Computed values

Q: What does GGA-PBEsol give for the (110) surface of Mg3HfNi4 (P4/mmm) (8.7 Å film)?
A: The work function φ is 4.0 eV.